DFT results

Compound  Space group  Theory  G [GPa]  Young's modulus E [GPa]  Poisson ratio  Theoretical density [g/cc]  Bulk modulus (K) [GPa]  Universal anisotropy index A^U  experiment
ZnSrAsO  P-3m1  r2SCAN  36.6  94.0  0.28  5.16  72.7  0.72  -
La2NiRh  Amm2  r2SCAN  17.1  47.4  0.38  7.86  67.1  1.1  -
CuY6S5  C2/m  r2SCAN  52.6  131  0.25  4.86  86.0  0.77  -
frolovite (CaB2O8H8)  -  r2SCAN+rVV10  29.0  73.0  0.26  2.31  49.0  0.78  density 2.14 g/cm³ (frolovite)
Ca2Pd3In  R-3m  r2SCAN  34.4  91.3  0.33  7.03  87.4  0.86  -
CuNd3GeSe7  P6_3  r2SCAN+rVV10  32.0  81.9  0.28  6.34  62.2  0.13  density 6.403 g/cm³ (hexagonal, calculated from X-ray cell)
IrSnSe  P2_1/c  r2SCAN  79.8  199  0.25  10.6  131  0.37  -
IrNi2Ge  P4/mmm  r2SCAN  109  283  0.30  12.9  237  0.21  -